{"compound": "hexagonal Cs2AgAuTe2", "space_group": "P-6m2", "system": "Ba replacing Cs (Ba_Cs), 1 out of 8", "method": "DFT (r2SCAN)", "substitution energy E_sub [eV]": -0.29}
{"compound": "FeF2", "space_group": "C2/m", "system": "(110) surface, 12.0 Å film", "method": "DFT (r2SCAN)", "remark": "not the ground state", "largest atomic spin magnetic moment [μB]": 3.794}
{"compound": "BeSe", "space_group": "P-3m1", "system": "S substituting for Se, 1 in 18", "method": "r2SCAN+D3(BJ)", "lattice constant a [Å]": 3.623, "cell length c [Å]": 6.366, "⟨d⟩ from the doped site to its 4 NNs [Å]": 2.121, "relative change in mean atomic volume [%]": -0.715}
{"compound": "hexagonal La3RhAl3Sn2", "space_group": "P-62m", "system": "(10-10) surface, thickness t = 6.4 Å", "method": "optPBE-vdW", "work function [eV]": 3.52}